{"formula": "LaRhP", "sg": "P63/mmc", "xc": "PBEsol", "logarithmic mean energy of the phonons that couple [meV]": 10.5, "London penetration depth without defects [nm]": 70, "coherence length without defects [nm]": 13, "spread of the superconducting gap over the Fermi surface [%]": 28, "product of λ and the phonons' mean square energy [meV²]": 287}
{"formula": "Li2Sr2MgTl5", "sg": "No. 127", "xc": "r²SCAN", "magnetic moment [μB per atom]": 0.0}
{"formula": "Y2AlSi3", "sg": "No. 44", "xc": "r²SCAN", "density [g/cm³]": 4.08, "cohesive energy [eV/atom]": 4.90, "states at Fermi level [per eV per atom]": 0.481}
{"formula": "Rb2Cd(CO3)2", "sg": "No. 166", "xc": "r²SCAN", "volume [Å³ per atom]": 14}
{"formula": "ScZrON", "sg": "No. 123", "xc": "r²SCAN", "formation energy [eV per atom]": -2.5}
{"formula": "YNbB4", "sg": "No. 191", "xc": "r²SCAN", "magnetic moment [μB per atom]": 0.0}
{"formula": "Ca2LaSbO6", "sg": "No. 7", "xc": "r²SCAN, quasi-harmonic to first order", "mean linear thermal expansion at 300 K by r2SCAN [10⁻⁶/K]": 8.5, "mean linear thermal expansion from 300 to 1000 K by r2SCAN [10⁻⁶/K]": 9.8, "mean Grüneisen parameter at 300 K by r2SCAN": 1.38, "thermal pressure coefficient at 300 K by r2SCAN [MPa/K]": 3.34}
{"formula": "CsNb3S6", "sg": "No. 189", "xc": "r²SCAN", "density [g/cm³]": 3.82, "energy above competing phases [meV/atom]": -10, "cohesive energy [eV/atom]": 5.19, "states at Fermi level [per eV per atom]": 0.53}
{"formula": "LaSeF", "sg": "P63/mmc", "case": "temperature: 300", "xc": "r²SCAN", "lattice thermal conductivity in its best direction at 300 K by the Boltzmann equation in r2SCAN [W/(m K)]": 5.33, "mean lattice thermal conductivity with one isotope of each element at 300 K by the Boltzmann equation in r2SCAN [W/(m K)]": 5.29, "mean width of the phonons, as a share of their frequency, in r2SCAN at 300 K [%]": 1.3, "share of the heat-carrying phonons' scattering that is by four-phonon collisions at 300 K by the Boltzmann equation in r2SCAN [%]": 14, "free path beyond which half of the heat is carried at 300 K by the Boltzmann equation in r2SCAN [nm]": 18.4}
{"formula": "HfGe", "sg": "No. 225", "xc": "r²SCAN", "volume [Å³ per atom]": 20}
{"formula": "HfRh6Si3P", "sg": "P-6m2", "xc": "r²SCAN", "density [g/cm³]": 9.86, "energy above competing phases [meV/atom]": 51, "cohesive energy [eV/atom]": 6.05, "states at Fermi level [per eV per atom]": 0.41}
{"formula": "Sr3In5", "sg": "No. 63", "xc": "r²SCAN", "formation energy [eV per atom]": -0.6}